Calculated properties

Calculations on a sheet of Hf3ZrTiSe10 with vdW-DF-cx yield a calculated largest eigenvalue gap in the neighborhood of the Fermi level of 0.307 eV and a calculated electronic gap between occupied and empty levels of 0.307 eV.

Calculations on Gd substituting for Ti (Gd_Ti) (site 2 of 2) in D024 TiPd3 [P6_3/mmc, No. 194] (on 1 of 12 sublattice sites) with GGA-PBEsol yield a DOS spin polarization near E_F of -0.46 %, a net spin magnetic moment per cell of 6.988 μB and a largest local magnetic moment (spin contribution) of 6.952 μB.